Calculated properties

LDA on r2SCAN+rVV10 geometries predicts that a free-standing (01-11) film of 6 cation layers cut from hexagonal (P-3m1) La2O3 (indexed on a 3.9 × 3.9 × 6.1 Å cell, 2×1 cell, with 1 × (O replaced by 2 F) on each face per 55 Å² cell) (remark: not checked against measurements) has a surface energy (mean of both faces, relative to the crystal and free HF and H2O at 0 K) of -0.1 J/m², an energy relative to the bulk hexagonal (P-3m1) phase and free HF and H2O at 0 K of -21.3 meV per cation, an energy change from the bare film (per O replaced by 2 F, taking up HF and giving off H2O, negative if favorable) of -3.176 eV and a magnitude of the difference between its faces' vacuum levels of 0.00 eV.

r2SCAN+rVV10 predicts that Re grown pseudomorphically on Mo(110) (3 monolayers) has a work function of 4.95 eV, a shortest distance from the first layer to substrate Mo of 2.70 Å, a Bader charge per atom of the first layer of -0.24 e, a magnitude of the top layer's Hirshfeld spin moment per atom of 0.00 μB and a top layer's d-band centre relative to the Fermi level of -0.71 eV.

PBEsol ΔSCF on r2SCAN+rVV10 geometries predicts that a C atom (in C3H9Si; bonded to 3 H and Si; one of 3 alike) of the adsorbed product of the step O-H* + SiMe3Cl → O-SiMe3* + HCl on a-SiO₂ functionalized with OH at 4.1 groups/nm² (coverage 0.69 per nm²) (remark: its lab check passed, but had no case like this; one small patch, and a learned potential made the glass; the surface is metastable, as it has a lower form; the product may have lower forms) has a core-level C 1s binding energy (from the vacuum level of the adsorbate-free surface, calibrated to one measured line) of 289.78 eV.

harmonic transition-state theory on optB88-vdW//rev-vdW-DF2 predicts that the reaction Mo(CH3NCH2)(N(CH3)2)3* → Mo(N(CH3)2)3* + CH3NCH2* on Mo(111) (remark: the same calculation in rev-vdW-DF2 missed its lab check on barriers) has a log10 of the forward rate constant in s⁻¹ (200 °C) of 12.7, a log10 of the forward rate constant in s⁻¹ (300 °C) of 12.8, a log10 of the forward rate constant in s⁻¹ (400 °C) of 12.8 and a log10 of the backward rate constant in s⁻¹ (300 °C, per site at unit coverages) of -9.2.

PBE0-D4//rev-vdW-DF2 gives solid Ga(C11H22N3Si2)(Me)2 (C11H22N3Si2 has SMILES C[Si](C)(C)[N-]c1cccc(N[Si](C)(C)C)n1) (molecular crystal, space group P21/c, 4 formula units per primitive cell, hypothetical packing copied from the Al analogue) (remark: the same calculation in rev-vdW-DF2 missed its lab check on differences between like compounds) a static sublimation energy (no vibrations) of 112.7 kJ/mol, a sublimation enthalpy at 298 K (estimated as the static energy minus 2RT) of 107.8 kJ/mol and a D4 dispersion part of the static sublimation energy of 124.8 kJ/mol.

CCSD(T)//ωB97X-D3(BJ) gives gaseous Sr(O2CH) (name: (formato)strontium) (remark: not checked against measurements) a vertical ionization energy of 5.25 eV, an adiabatic ionization energy of 5.15 eV, a vertical electron affinity of 0.87 eV, an adiabatic electron affinity of 0.91 eV and an anion vertical detachment energy of 0.96 eV.

optB86b-vdW predicts that a 3-layer stack of α-In2Se3 (fourfold side down) in AbBcA BaAcB AbBcA stacking (sites lettered from the bottom, anions in capitals) (remark: not checked against measurements; rough, as the gap is nearly or fully closed) has a mean electrostatic potential at layer 2's atoms minus layer 1's (from the bottom) of -654.1 mV and a mean electrostatic potential at layer 3's atoms minus layer 2's (from the bottom) of -612.8 mV.

r2SCAN+rVV10 predicts that single Ni atom on suspended 1H-MoS₂ monolayer with a nearest opposite-face pair of S vacancies at 2% biaxial tension (remark: this method missed its lab check; the top is a crossing of two electronic states) has an energy relative to the free atom (at the transition state for passing through) of -2.91 eV, an energy relative to bulk Ni (at the transition state for passing through) of 1.94 eV and an energy relative to an adatom on the pristine sheet (at the transition state for passing through) of 0.45 eV.

PBEsol (partly with r2SCAN force constants) + T-matrix and Boltzmann transport gives a vacant O lattice site in ZnInGaO₄ [R3m, #160] (ordered model, (1 Ga + 3 Zn)-coordinated O site, charge +2, no free-carrier scattering, 1e20 defects/cm³, averaged over directions) (remark: the same calculation in r2SCAN missed its lab check on dopants that give free carriers; the defect's scattering is probably a little low; the real, disordered material conducts heat much less well; a lower structure may have been missed; this charge state may not be the stable one) a lattice thermal conductivity at 300 K (free paths limited by boundaries to 20 nm) of 4.48 W/(m K), a lattice thermal conductivity at 300 K (free paths limited by boundaries to 100 nm) of 7.18 W/(m K) and a lattice thermal conductivity at 300 K (free paths limited by boundaries to 1000 nm) of 11.7 W/(m K).

ωB97X-D3(BJ) predicts that gaseous MoO2ClBr⁻ (doublet, anion of: bromochlorodioxomolybdenum) has a zero-point energy of 0.220 eV, a lowest harmonic wavenumber of 94 cm-1 and a highest harmonic wavenumber of 1027 cm-1.

PBEsol on HSE06+D3(BJ) geometries predicts that the model's 7 O atoms bonded to two Al and one H in the amorphous Al2O3 in a stack of amorphous Al2O3 on monolayer MoS2 (remark: atoms' shifts narrowly missed their lab check; one small model of the interface) has a mean initial-state O 1s binding-energy shift (relative to the mean line inside the amorphous Al2O3) of 1.15 eV, a lowest initial-state O 1s binding-energy shift (relative to the mean line inside the amorphous Al2O3) of 0.51 eV and a highest initial-state O 1s binding-energy shift (relative to the mean line inside the amorphous Al2O3) of 1.82 eV.

transition-state theory with Eckart tunneling on r2SCAN-D4//ωB97X-D3(BJ) gives the ligand redistribution RhCl(PF₃)₂(g) + Si₂H₆(g) → RhH(PF₃)₂(g) + SiH₃SiH₂Cl(g) (remark: not checked against measurements; overstated, as the saddle lies below the reactants; the pair may be trapped as a complex) a log10 of the rate constant in cm³ molecule⁻¹ s⁻¹ (100 °C, high-pressure limit) of -11.5, a log10 of the rate constant in cm³ molecule⁻¹ s⁻¹ (200 °C, high-pressure limit) of -10.8, a log10 of the rate constant in cm³ molecule⁻¹ s⁻¹ (300 °C, high-pressure limit) of -10.4 and a log10 of the rate constant in cm³ molecule⁻¹ s⁻¹ (400 °C, high-pressure limit) of -10.5.

optB88-vdW//r2SCAN+rVV10 gives tricarbonyl(trimethylenemethane)ruthenium adsorbed on a full inhibitor layer of aniline (bound by aniline + OH* → C6H6N* + H2O; 4.5 per nm²) on amorphous Al₂O₃ with 7.2 OH per 100 Å² of surface (1.11 nm² cell) (remark: not checked against measurements; one patch of a glass that a learned potential made; the slab has a lower form) a molecular adsorption energy (negative if bound) of -0.62 eV.

ωB97M-V//PBE0-D3(BJ) gives the gas-phase reaction RhCl(CO)2 → RhCl(CO) + CO (remark: not checked against measurements; unsure, as CCSD(T) disagrees; spin-orbit coupling is treated only roughly) a reaction enthalpy at 298 K of 166.5 kJ/mol.

HSE06 on r2SCAN geometries predicts that an O atom (bonded to 1 In and 3 Zn; 2.57 Å from the defect) at an O vacancy holding one H (charge +1; as H on metal; the missing O was bonded to 1 In and 3 Zn; nearest metals Zn at 1.9 Å, Zn at 2.0 Å, In at 2.4 Å, Zn at 2.8 Å and Zn at 3.1 Å) in amorphous In-Zn-O with In:Zn = 1:5 (remark: such values missed their lab check; a learned potential made the glass; the sign means little, as η is near 1) has a quadrupole coupling C_Q of ¹⁷O of -2.66 MHz.

DLPNO-CCSD(T)/CBS//B3LYP-D4 plus ωB97M-V/SMD solvation gives HF-mediated Si–Ge bond scission in the SiGe model cluster Si(GeH₃)(OH)₂-GeH₃ in water (3 further explicit waters, etchant at 1 mol/L, associative path) (remark: this method missed its lab check) a Gibbs energy of the reactant complex relative to the separated reactants (25 °C) of 25.0 kJ/mol, a Gibbs energy of the first transition state relative to the separated reactants (Si-F forms and 2 H transfers, 25 °C) of 69.4 kJ/mol, a Gibbs energy of the first intermediate relative to the separated reactants (adduct, 25 °C) of 57.1 kJ/mol, a Gibbs energy of the second intermediate relative to the separated reactants (with the bond broken and a new group on the center, 25 °C) of 43.6 kJ/mol and a Gibbs energy of the product complex relative to the separated reactants (25 °C) of -95.8 kJ/mol.